We ran r2SCAN shifted to the HSE06 gap on NaCa3IrO6 (R-3c) and found that its optical absorption coefficient for vertical transitions at a wavelength of 589 nm is 8.3 per μm.
We ran r2SCAN+U on TlV4O10 (P-1) and found that its NN V–O separation is 1.59 angstrom and its NN Tl–O separation is 2.90 angstrom.
We ran r2SCAN + SOC on p-type conduction in MgSb4Te7 (P-3m1) (remark: The undoped crystal's own electrons and holes change the coefficient by 10 μV/K or more up to 10¹⁸ per cm³ at 300 K, up to 10¹⁹ at 600 K and up to 10²⁰ at 900 K, and the second set's often at heavier doping and lower temperature too. Those values, of which some even have their sign reversed, hang on the gap, and on giving electrons and holes the same relaxation time. r2SCAN can close a real gap. HSE06 gives these bands a gap of 0.12 eV) and found that its Seebeck coefficient at 600 K and a carrier concentration of 1e+18 cm⁻³ is -1 μV K⁻¹, its Seebeck coefficient at 600 K and a carrier concentration of 1e+19 cm⁻³ is 117 μV K⁻¹ and its Seebeck coefficient at 600 K and a carrier concentration of 1e+21 cm⁻³ is 58 μV K⁻¹.
We ran DFT-r2SCAN on strontium stannate (SrSnO3) (R-3c) and found that its hole-polaron mass m_pol is 6.2 m_e.